Calculations on C<sub>2</sub>HgN<sub>2</sub>Te<sub>2</sub> in C2/m, no. 12 with HSE06+D3 yield a density ρ of 4.469 g/cm^3, a mean nearest-neighbor separation of 1.624 Å, a lattice parameter a of 11.77 Å, a unit-cell edge length b of 4.434 Å, a c-axis lattice parameter of 7.296 Å and a lattice parameter β (conventional cell) of 97.59 deg. Calculations on RhCo<sub>2</sub>Ni<sub>8</sub> in C2/m, no. 12 with PET-OMat-S (machine-learned potential) yield a volume per atom of 11.1 Å³ per atom. With r²SCAN+SOC, we obtain for MgZnLa2In2 in Immm an electronic density of states near the Fermi level (within about 0.2 eV) of 0.874 states/eV per atom. Calculations on Cs<sub>2</sub>PbHfSe<sub>4</sub> in P2/m, no. 10 with LDA yield a volume per atom of 30.3 Å³ per atom. With r²SCAN+rVV10, we obtain for Al2B5N4As3 in R3m a lattice parameter a of 2.908 Å, a c-axis lattice parameter of 61.75 Å, a density ρ of 4.282 g/cm^3 and a mean nearest-neighbor separation of 1.764 Å. With r2SCAN, we obtain for Zr<sub>2</sub>WS<sub>2</sub>Se<sub>4</sub> in P3m1, no. 156 a calculated bandgap of 0.00 eV. With r2SCAN, we obtain for LaYAl<sub>2</sub>O<sub>6</sub> in Imm2, no. 44 (P = 12 GPa) a largest La–ligand distance in the first coordination shell of 2.891 Å and a dilatation ΔV/V of -5.100 %. With SevenNet-0 (machine-learned potential), we obtain for Hf<sub>2</sub>CAs in P6<sub>3</sub>/mmc, no. 194 (remark: without LO-TO splitting) a top zone-centre optical mode of 439 cm-1. With PBEsol, we obtain for TaTi3Co12 in Immm (at 4.5 GPa) a volume per atom of 11.2 Å³ per atom. Calculations on HfW<sub>2</sub> in P6<sub>3</sub>/mmc, no. 194 with BEEF-vdW yield an electronic density of states near the Fermi level (within about 0.4 eV) of 0.537 states/eV per atom. Calculations on Cu<sub>2</sub>MnGeS<sub>4</sub> in I-42m, no. 121 ((001) in-plane biaxial strain of +2%) with r2SCAN yield a volume per atom of 19.2 Å³ per atom. With HSE06, we obtain for RbTaP<sub>2</sub>O<sub>8</sub> in C2/m, no. 12 a calculated minimum direct band gap of 5.119 eV. Calculations on Mo<sub>2</sub>InGaO<sub>8</sub> in Imm2, no. 44 (P = 7.5 GPa) with r2SCAN yield a volume per atom of 11.0 Å³ per atom. Calculations on a sheet of NpI3 with HSE06 yield a largest on-site spin moment of 3.967 μ_B. With r2SCAN, we obtain for CsRb<sub>3</sub>P<sub>2</sub>Br<sub>10</sub> in Pmm2, no. 25 a calculated minimum direct band gap of 2.774 eV. With PBEsol, we obtain for SrY<sub>4</sub>Te<sub>5</sub> in R-3m, no. 166 a volume per atom of 29.4 Å³ per atom.